Calculated properties

DFT-HSE06 gives KBaV2O6 (Fm-3m) a volume of 11 Å^3/atom.
DFT (LDA) predicts that Ti3S5Te (P31m) has a volume of 19 Å^3/atom.
DFT-HSE06 predicts that hexagonal LaTi3 (P-6m2) has a volume of 21 Å^3/atom.
DFT-HSE06 gives La2Co4Ge3As (Amm2) (remark: doubtful) a volume of 18 Å^3/atom.